one-shot HSE06 on r²SCAN+rVV10 orbitals and geometries predicts that a polar o-phase (Pca21) HfO2 (001) film with 6 layers of metal ions and vacuum on both sides (polar axis c, 1×2 cell, with 2 × (OH⁻ added on the positive face and H⁺ added on the negative face), doped with 1 N for O and 1 F for O per 52 Å² cell, dopants in the outermost cation layer at the polarization's negative face) (remark: not checked against measurements) has a solution energy (taking up HF and NH3 and giving off H2O) of 0.027 eV per N.

r²SCAN on r²SCAN+rVV10 geometries gives a free-standing (101) film of 6 cation layers cut from tetragonal (P42/nmc) Hf0.5Zr0.5O2 (indexed on a 3.6 × 3.6 × 5.2 Å cell, Hf and Zr in alternate planes, bare, doped with 2 N for O and 1 O vacancy per 45 Å² cell, dopants in the second cation layer) (remark: not checked against measurements; the doped film is only metastable) a solution energy (taking up NH3 and giving off H2O) of 2.334 eV per N and a change on doping in the vacuum-level step (face near the dopants minus far face) of -1.02 eV.

one-shot HSE06 on r²SCAN+rVV10 orbitals and geometries predicts that a free-standing (-111) slab of monoclinic (P21/c) ZrO2 with 6 cation layers (bare, doped with 2 N for O and 1 O vacancy per 44 Å² cell, dopants in the second cation layer) (remark: not checked against measurements) has a solution energy (taking up NH3 and giving off H2O) of 2.828 eV per N.